{"formula": "Ca-Pb compound CaPb3", "sg": "Pm-3m", "case": "r2SCAN lattice parameters and atomic positions", "xc": "r²SCAN + spin-orbit coupling", "remark": "the lattice has imaginary phonons at 295 K in one or more functionals", "vF (Fermi-surface average) [×10⁵ m/s]": 7.66}
{"formula": "YAg", "sg": "Pm-3m", "case": "r2SCAN structure", "xc": "r²SCAN + spin-orbit coupling", "vF (Fermi-surface average) [×10⁵ m/s]": 6.58}